{"compound": "Bi2AuRb", "space_group": "P2/m", "method": "r2SCAN+rVV10, from the elastic constants", "polycrystalline longitudinal sound velocity [km/s]": 1.97, "polycrystalline shear wave velocity vs [km/s]": 1.02, "Debye temperature θD calculated from elastic constants [K]": 92}
{"compound": "PbZn7In16O32", "space_group": "P-43m", "method": "r2SCAN, from the elastic constants", "polycrystalline longitudinal sound velocity [km/s]": 5.76, "polycrystalline shear wave velocity vs [km/s]": 2.87, "Debye temperature θD calculated from elastic constants [K]": 407}
{"compound": "KInTe2", "space_group": "I4/mcm", "method": "r2SCAN+rVV10, from the elastic constants", "polycrystalline longitudinal sound velocity [km/s]": 2.84, "polycrystalline shear wave velocity vs [km/s]": 1.67, "Debye temperature θD calculated from elastic constants [K]": 169}
{"compound": "Sn3Ba", "space_group": "P6_3/mmc", "method": "r2SCAN+rVV10, from the elastic constants", "polycrystalline longitudinal sound velocity [km/s]": 2.98, "polycrystalline shear wave velocity vs [km/s]": 1.60, "Debye temperature θD calculated from elastic constants [K]": 168}